Calculated properties

r2SCAN run on a Ga vacancy with added 3 H near the interface of amorphous HfO2 on amorphous InGa3Zn2O8, 3.0 Å into the amorphous InGa3Zn2O8 from interface 1 (remark: one site in one model; this method missed its lab check) finished: length of the O-H bond, charge 0 = 0.995 Å, harmonic O-H stretch frequency at charge 0 = 3122 cm^-1, O-H stretch wavenumber with anharmonic correction, charge 0 = 2749 cm^-1, O-D stretch frequency in the harmonic approximation, charge state 0 = 2273 cm^-1, anharmonic ν(O-D), q = 0 = 2080 cm^-1
r2SCAN run on Fe on Ga's site with added H near the interface of amorphous SiO2 on amorphous InGaZnO4 (model 2), 4.1 Å into the amorphous InGaZnO4 from interface 1 (remark: one site in one model; this method missed its lab check) finished: length of the O-H bond, charge +1 = 0.977 Å, harmonic O-H stretch frequency at charge +1 = 3474 cm^-1, O-H stretch wavenumber with anharmonic correction, charge +1 = 3202 cm^-1, O-D stretch frequency in the harmonic approximation, charge state +1 = 2529 cm^-1, anharmonic ν(O-D), q = +1 = 2386 cm^-1